Computed values

monoclinic TiSiAs2O (Cm) / GGA-PBEsol / mean distance from the As site to its 3 nearest neighbours 2.496 Å